Calculated properties

hexagonal MnNiP [P-62m] was studied in r²SCAN, where its D(E) averaged from about 0.4 eV below to about 0.4 eV above EF equals 0.562 states/eV per atom and its maximum site-projected spin moment equals 2.963 Bohr magnetons. Within PBE, a Sb-for-Sn substitution (SbSn) in rhombohedral CdSnTe3 [R3m] (substitution level 1/7) is found to have a D(E) averaged from about 0.4 eV below to about 0.4 eV above EF of 0.593 states/eV per atom. A Sb-for-Sn substitution (SbSn) in trigonal Si3Ge2Sn [P3m1] (substitution level 1/4) was studied in PBEsol, where its D(E) averaged from about 0.4 eV below to about 0.4 eV above EF equals 0.172 states/eV per atom. tetragonal Hf5Nb3C8 [P4/mmm] was studied in PBE, where its D(E) averaged from about 0.4 eV below to about 0.4 eV above EF equals 0.245 states/eV per atom. hexagonal LaSb2As3 [P-6m2] was studied in r²SCAN, where its D(E) averaged from about 0.4 eV below to about 0.4 eV above EF equals 0.344 states/eV per atom. Within r²SCAN, a neutral O vacancy (VO) (next to 2 Ir) in tetragonal WIrO6 [P4/mmm] (32 atoms per supercell) is found to have a D(E) averaged from about 0.4 eV below to about 0.4 eV above EF of 0.423 states/eV per atom. A neutral Hf vacancy (Vac_Hf) in trigonal HfTiVN3 [P3m1] (24 atoms per supercell) was studied in LDA, where its D(E) averaged from about 0.4 eV below to about 0.4 eV above EF equals 0.389 states/eV per atom, its cell spin magnetic moment equals 0.000 Bohr magnetons and its maximum site-projected spin moment equals 0.001 Bohr magnetons. Within PBE, a neutral Se vacancy (VSe) (next to 2 Hf and 1 Ta) in a sheet of HfZrTaSe6 (27 atoms per supercell) is found to have a D(E) averaged from about 0.4 eV below to about 0.4 eV above EF of 0.430 states/eV per atom. rhombohedral BeGeAs2 [R3m] was studied in PBE, where its D(E) averaged from about 0.4 eV below to about 0.4 eV above EF equals 0.065 states/eV per atom. A Mo-for-Nb substitution (MoNb) in orthorhombic TiNbB2 [Amm2] (substitution level 1/7) was studied in LDA, where its D(E) averaged from about 0.4 eV below to about 0.4 eV above EF equals 0.392 states/eV per atom. Within r²SCAN, a neutral Hf-on-Be antisite (HfBe) (site 2 of 3) in hexagonal Be10HfZr [P6/mmm] (36 atoms per supercell) is found to have a D(E) averaged from about 0.4 eV below to about 0.4 eV above EF of 0.253 states/eV per atom. hexagonal MnIrGe2 [P6/mmm] was studied in PBEsol, where its D(E) averaged from about 0.4 eV below to about 0.4 eV above EF equals 0.516 states/eV per atom, its spin polarization around the Fermi energy equals -12.55 % and its maximum site-projected spin moment equals 1.830 Bohr magnetons. Within PBEsol, TiTaRu2Al2 [Pmm2] is found to have a D(E) averaged from about 0.4 eV below to about 0.4 eV above EF of 0.527 states/eV per atom. Within rev-vdW-DF2, Cl substituting for C in TiNbCN [R3m] (14.3% Cl) is found to have a D(E) averaged from about 0.4 eV below to about 0.4 eV above EF of 0.418 states/eV per atom. Within PBE+D3(BJ), a Br-for-S substitution (Br_S) (site 4 of 4) in trigonal MoVS4 [P-3m1] (x_Br = 12.5%) is found to have a D(E) averaged from about 0.4 eV below to about 0.4 eV above EF of 0.456 states/eV per atom, a spin polarization around the Fermi energy of -11.43 %, a cell spin magnetic moment of 1.322 Bohr magnetons and a maximum site-projected spin moment of 0.635 Bohr magnetons. Within PBE, a neutral interstitial H atom (H_i) in trigonal TiMoN2 [P-3m1] (biaxial ε∥ = +0.5% on (0001), 36 atoms/cell) is found to have a D(E) averaged from about 0.4 eV below to about 0.4 eV above EF of 0.336 states/eV per atom.